First-principles data

## an O vacancy with added F near the interface of Al2O3 on As-terminated In0.5Ga0.5As(001), 1.8 Å into the amorphous Al2O3 from interface 1, the upper As-terminated (001) face of In0.5Ga0.5As against Al2O3
TASK results
remark: one site in one model; the same calculation in HSE06 missed its lab check
transition level above valence band of In0.5Ga0.5As (+1/-1): 0.50 eV